Simulation summary

formula  symmetry  system  method  ionization energy [eV]
Bi1 Se2 Tl1  P63/mmc  (0001) face  r2SCAN+rVV10  4.39